{"formula": "C₂HfTa", "sg": "R3̄m", "case": "neutral H interstitial defect, vs. pure elements, 28 atoms/cell", "xc": "r2SCAN", "formation energy E_f [eV]": 1.74}
{"formula": "elemental selenium", "sg": "P2₁2₁2₁", "case": "neutral Se interstitial, vs. pure elements, 32 atoms/cell", "xc": "PET-MAD-S 1.6+D3(BJ) (machine-learned potential)", "formation energy E_f [eV]": 0.12}
{"formula": "Au₁₁CuSr", "sg": "P1̄", "case": "neutral Cu-on-Au antisite (next to 8 Au and 2 Cu), vs. pure elements, 26 atoms/cell", "xc": "r2SCAN+SOC", "remark": "doubtful: it includes the strain energy of another functional's geometry", "formation energy E_f [eV]": 0.02}
{"formula": "ordered Cu₂Te₀.₅Se₂.₅", "sg": "Pmmn", "case": "neutral Se vacancy (next to 4 Cu), vs. pure elements, 40 atoms/cell", "xc": "PET-OMAD-S (machine-learned potential)", "formation energy E_f [eV]": 0.95}
{"formula": "Hf₄In₅Mg", "sg": "P4/mmm", "case": "neutral In-on-Mg antisite, vs. pure elements, 40 atoms/cell", "xc": "r2SCAN", "formation energy E_f [eV]": 0.66}
{"formula": "Au₄Y₂Zn₅", "sg": "Fmmm", "case": "neutral Au-on-Zn antisite (site 3 of 3), vs. pure elements, 33 atoms/cell", "xc": "PET-OMAD-S (machine-learned potential)", "formation energy E_f [eV]": 0.12}
{"formula": "CGe₅Si₂", "sg": "Pm", "case": "neutral Ge-on-C antisite, vs. pure elements, 32 atoms/cell", "xc": "LDA", "remark": "doubtful: it includes the strain energy of another functional's geometry", "formation energy E_f [eV]": -2.96}
{"formula": "AuPd₂Pt₉", "sg": "P4/mmm", "case": "neutral Pt vacancy (site 2 of 4), vs. pure elements, 24 atoms/cell", "xc": "PBEsol", "remark": "doubtful", "formation energy E_f [eV]": 1.07}
{"formula": "AuIn₄Pd₅", "sg": "P4/mmm", "case": "neutral Pd-on-Au antisite, vs. pure elements, 40 atoms/cell", "xc": "PBEsol", "formation energy E_f [eV]": 0.00}
{"formula": "As₃Ga₆P₂Sb", "sg": "Pmm2", "case": "neutral Sb-on-P antisite, vs. pure elements, 24 atoms/cell", "xc": "HSE06", "remark": "doubtful: it includes the strain energy of another functional's geometry", "formation energy E_f [eV]": 0.87}
{"formula": "GeRhY", "sg": "Pnma", "case": "neutral Ge-on-Rh antisite, vs. pure elements, 24 atoms/cell", "xc": "SOGGA11", "remark": "doubtful: it includes the strain energy of another functional's geometry", "formation energy E_f [eV]": 1.22}
{"formula": "GaAl5As4Sb2", "sg": "P3m1", "case": "neutral Sb-on-As antisite (site 3 of 4), 48-atom cell, from the pure elements", "xc": "HSE06", "remark": "doubtful: it includes the strain energy of another functional's geometry", "formation energy E_f [eV]": 0.80}
{"formula": "CoHfSi", "sg": "Pnma", "case": "neutral Hf-on-Co antisite, vs. pure elements, 24 atoms/cell", "xc": "r2SCAN+rVV10", "remark": "doubtful: it includes the strain energy of another functional's geometry", "formation energy E_f [eV]": 2.51}
{"formula": "As₂In₅P₂Sb", "sg": "Cm", "case": "neutral In vacancy (next to 2 As and 2 P), vs. pure elements, 30 atoms/cell", "xc": "r2SCAN", "formation energy E_f [eV]": 4.06}
{"formula": "Cd₅MgS₂Te₄", "sg": "Cm", "case": "neutral Te vacancy (site 3 of 4), vs. pure elements, 24 atoms/cell", "xc": "r2SCAN+SOC", "remark": "doubtful: it includes the strain energy of another functional's geometry", "formation energy E_f [eV]": 2.70}
{"formula": "GePdTe", "sg": "P2₁3", "case": "neutral Ge-on-Pd antisite, vs. pure elements, 24 atoms/cell", "xc": "HSE06", "remark": "doubtful: it includes the strain energy of another functional's geometry", "formation energy E_f [eV]": 1.60}